DFT results

Compound  Space group  Case  Method  Remark  Result
K2CdZrO4  I-4  -  HSE06 hybrid DFT  doubtful: it relaxed to a cell whose proportions differ from the given one's by over 8%  minimum optical phonon frequency ω_min at the Γ point (imaginary modes negative) 85.74 cm⁻¹
Cd5Cu  Pmmm  at the lattice parameters of Ag5Cu  vdW-DF-cx  -  mean density of states in a window of roughly ±0.2 eV centred on EF 0.297 states/eV per atom
MgIr2In  P4/mmm  -  rMS-RPBEl  -  mean density of states in a window of roughly ±0.2 eV centred on EF 0.304 states/eV per atom; mean Fermi velocity ⟨vF⟩ 8.110 10⁵ m/s
SnPb3S8  P422  -  HSE06 hybrid DFT  doubtful: it includes the strain energy of another functional's geometry  E_f -0.3 eV per atom
CuInSb  P3m1  -  GGA-PBEsol  without LO-TO splitting  maximum zone-center phonon frequency (no LO-TO splitting) 179 cm⁻¹
Cs2SbOF5  I4mm  -  GGA-PBEsol  doubtful  direction-averaged hole mass mh (harmonic mean) 3.223 m0
YPdAu4  F-43m  -  r2SCAN meta-GGA  -  E_f -0.5 eV per atom
ZrNb3C2N2  P4/mmm  -  r²SCAN-L  -  mean density of states in a window of roughly ±0.2 eV centred on EF 0.402 states/eV per atom